First-principles data

PBE+D3(BJ) predicts that AlGaTeSe (Pm) has a computed energy gap of 0.62 eV.